First-principles data

## TiRh (space group P2/m)
PET-OMat-S (machine-learned potential) results
lowest ω_opt(Γ) (< 0 if imaginary): 74.37 1/cm

## ordered In0.2Ga0.8P (space group R3m)
PBEsol results
lowest ω_opt(Γ) (< 0 if imaginary): 47.02 1/cm